DD-PBE0 on HSE06 geometries predicts that a Ge–Co defect pair (Ge<sub>Si</sub>–Co<sub>i</sub>) in diamond cubic Si (Fd-3m, cubic) (charge +1, spin 1, about C2v symmetry, nucleus: Si with 4 Si at 2.36 to 2.39 Å and 1 Co at 2.75 Å, 2.75 Å from the atom with the most spin, mean of 4 alike) has a local spin population from Voronoi analysis of 0.002 electrons.

PBEsol on HSE06 geometries predicts that the Co interstitial (Co<sub>i</sub>) in m-HfO<sub>2</sub> (charge +1, spin 1, about Ci symmetry, nucleus: Co with 4 O at 2.00 to 2.04 Å and 2 Hf at 2.48 Å, part of the defect and with the most spin) has a local spin population from Voronoi analysis of 1.808 electrons.